Computed values

Compound; Space group; Case; Method; Remark; Formation energy [eV/atom]
MgZnO2; R-3m; -; PBEsol+D3(BJ); doubtful: it includes the strain energy of another functional's geometry; -2.1
rhombohedral RuCo3Si4; R3; -; MACE-MPA-0 (machine-learned potential); -; -0.6
rhombohedral ScCu3S3; R-3; -; MACE-MPA-0 (machine-learned potential); -; -0.8
titanium disulfide; -; nanosheet; SevenNet-0 (machine-learned potential); -; -1.3
Fe2PBr; R3m; -; SevenNet-l3i5 (machine-learned potential); -; 0.0
tetragonal Ca3MnReO7; I4mm; -; revPBE; doubtful: it includes the strain energy of another functional's geometry; -2.2
trigonal Re3NbS5Se3; P3m1; -; optB88-vdW; -; -0.5
monoclinic Al3In2P3Sb2; Cm; -; DFT-PBEsol; -; -0.2
orthorhombic Co3Ni3Cd2N2; Pmmm; -; BLYP; doubtful: it includes the strain energy of another functional's geometry; 0.0
rhombohedral SrFe2HfO6; R32; -; DFT-PBEsol; -; -2.2
rhombohedral K2Ba3Sr3; R3m; -; DFT-PBE; -; 0.1
CuAu2AgSn4; P2/m; -; DFT-PBE; -; -0.1
rhombohedral InGa4P2Sb3; R3m; -; r2SCAN+rVV10; doubtful: it includes the strain energy of another functional's geometry; -0.2
WSSe; P3m1; -; PET-MAD-S 1.6 (machine-learned potential); doubtful: it includes the strain energy of another functional's geometry; -0.8
GdPd3B; Pm-3m; -; DFT-PBEsol; -; -0.6
TiVO4; I-4m2; started as I-4m2; WC; doubtful: it includes the strain energy of another functional's geometry; -2.7